Calculated properties

compound & symmetry & system & theory & remark & calculated band gap [eV] & observed \\
\hline
GeSc2SeTe3 & Imm2 & (100) surface, 14.5 Å film & hybrid DFT (HSE06) & - & 1.18 & - \\
Ba$_{2}$CaF$_{6}$ & P$\bar{3}$m1 & - & DFT (PBEsol) & - & 6.42 & - \\
(010) ordered Ga$_{0.75}$Al$_{0.25}$P$_{0.25}$As$_{0.75}$ surface & Cm & t$_{film}$ = 7.9 Å & HSE06@PBE & - & 1.75 & - \\
(11$\bar{2}$0) Ca$_{2}$F$_{3}$Cl surface & R3m & t$_{film}$ = 7.8 Å & DFT (PBE) & - & 5.13 & - \\
(0001) alpha-Ga$_{2}$O$_{3}$ surface & R$\bar{3}$c & t$_{film}$ = 6.8 Å & PBE0@PBE & - & 5.28 & bulk Ga2O3 (α, corundum, R-3c): band gap = 5.1 eV \\
Li2MnCoAs2 & P-4m2 & (001) surface, 6.2 Å film & DFT (LDA) & doubtful & 0.00 & - \\
As$_{2}$Se$_{3}$ & C2/m & - & revTPSS & - & 0.67 & As2Se3 (amorphous): optical gap = 1.75 eV (approximate) \\
Ba6N2BiAs & Fm-3m & - & LDA (VWN) & - & 0.00 & - \\
CuTiO$_{2}$ & R$\bar{3}$m & - & rev-vdW-DF2 & - & 0.00 & - \\
(100) ordered NbAs$_{0.5}$P$_{0.5}$ surface & Imm2 & t$_{film}$ = 10.1 Å & PW91 & - & 0.00 & - \\
CuAlTe$_{2}$ & I$\bar{4}$2d & - & revPBE & - & 1.03 & band gap = 2.06 eV (chalcopyrite, 300 K) \\
(110) CaSO$_{4}$ surface & F$\bar{4}$3m & t$_{film}$ = 6.0 Å & HSE06@PBE & - & 6.88 & - \\